Computed values

DFT (PBE) run on cubic HfS₂ [Pa3̄] (remark: doubtful: it includes the strain energy of another functional's geometry) finished: E − E_1T = 269.0 meV atom⁻¹
r2SCAN+D3(BJ) run on hexagonal S₂Sn [P6₃/mmc] (remark: doubtful: it includes the strain energy of another functional's geometry) finished: E − E_1T = 318.3 meV atom⁻¹
optB88-vdW run on HfSe2 [P63/mmc] finished: E − E_1T = 182.3 meV atom⁻¹
r2SCAN+rVV10 run on hexagonal PtSe₂ [P6₃/mmc] (remark: doubtful: it includes the strain energy of another functional's geometry) finished: E − E_1T = 446.9 meV atom⁻¹